r2SCAN gives the gallium aluminum phosphide Ga5AlP6 (space group C222) ((001)-plane biaxial strain: -1.2%) a harmonic mean of the directional hole effective masses of 0.260 m0, an elastic strain energy of 2.791 meV/atom and an average in-plane stress (tensile positive) of -1.862 GPa.